optB86b-vdW run on Ti3In in Pmmn (remark: doubtful: it includes the strain energy of another functional's geometry) finished: formation energy = -0.15 eV per atom